## CaYAgS3 in C2/m
DFT-PBEsol results
remark: without LO-TO splitting
ω_max(Γ): 321 1/cm